Calculated properties

* MgLaPd₂ [#166]: r²SCAN unit-cell edge length a 4.535 Å, c-axis lattice parameter 14.66 Å, density 7.174 g/cm³, ⟨dNN⟩ 2.801 Å
* HfSn₃S₇Te [#156]: r²SCAN+rVV10 DOS within ~0.4 eV of EF 0.153 states/eV per atom
* SnSi₅N₈ [#216]: GFN1-xTB (tight binding) (remark: without LO-TO splitting) maximum zone-center phonon frequency (no LO-TO splitting) 832 cm-1
* 3R-molybdenum diselenide, uniaxial strain ∥ [0001]: +2%: GFN1-xTB (tight binding) (remark: doubtful: it relaxed to a cell whose proportions differ from the given one's by over 8%) average electron effective mass 0.94 m₀ [observed: MoSe2 (P63/mmc): electron mass = 0.8 m_e (monolayer)]
* Li₄Ta₃NbO₁₂ [#229]: SevenNet-0 (machine-learned potential) isotropic aggregate VP 7.439 km/s, polycrystalline transverse sound velocity 3.965 km/s, Debye temperature derived from elastic moduli 567.9 K
* C7H5FO2 [P21]: LDA (remark: doubtful) average electron effective mass 3.75 m₀
* Rb3K2LiBi2 [R-3m]: AM05 calculated E_gap 0.15 eV
* Ba₂FePbO₆ [#225], pressure: 12 GPa: TM (remark: not the ground state) average volume per atom 13.0 Å^3/atom